Task: estimate the rev-vdW-DF2 result for an ordered monolayer of the carboxylic acid C7H6O2 (R-COOH → RCOO* + ½ H2, R = phenyl) on clean TiN(100) surface (remark: not checked against measurements; a small difference, which magnifies errors).
Answer: grafting energy per additional molecule between grafting densities of 3.20 and 3.74 nm⁻² (negative = favourable) -2.8 eV and grafting energy per additional molecule between grafting densities of 3.74 and 4.48 nm⁻² (negative = favourable) -2.8 eV